Within harmonic transition-state theory on optB88-vdW//rev-vdW-DF2, the reaction Mo(PhEt)2* → Mo(PhEt)* + PhEt* on Mo(321) (PhEt: ethylbenzene) (remark: the same calculation in rev-vdW-DF2 missed its lab check on barriers; the barrier may be too low, as DFT didn't follow the whole path) is found to have a log10 of the rate constant of the forward reaction in s⁻¹ at 200 °C of 10.0, a log10 of the rate constant of the forward reaction in s⁻¹ at 300 °C of 10.6, a log10 of the rate constant of the forward reaction in s⁻¹ at 400 °C of 10.9, a log10(k_rev/s⁻¹) at 300 °C, per site at unit coverages of 7.7 and a log₁₀ of the surface reaction probability per collision from the gas phase at 300 °C of 0.0.
ethylcyclopentadiene dehydrogenation (EtCpH* → EtCp* + H*) on Ru(10-15) (EtCpH: 1-ethylcyclopentadiene) was studied in harmonic transition-state theory on rev-vdW-DF2 (remark: this method missed its lab check on barriers), where its log10 of the rate constant of the forward reaction in s⁻¹ at 200 °C equals 8.8, its log10 of the rate constant of the forward reaction in s⁻¹ at 300 °C equals 9.6, its log10 of the rate constant of the forward reaction in s⁻¹ at 400 °C equals 10.2, its log10(k_rev/s⁻¹) at 300 °C, per site at unit coverages equals 4.6 and its log₁₀ of the surface reaction probability per collision from the gas phase at 300 °C equals 0.0.